Within PBEsol, Ta substitution for Co at the Σ11 (113)[1-10] symmetric tilt GB in fluorite CoSi<sub>2</sub> (1 solute atom per 0.94 nm²) (remark: not checked against measurements) is found to have a solute segregation energy to the energetically preferred site from a substitutional site in bulk CoSi<sub>2</sub> (negative if bound) of -1.67 eV.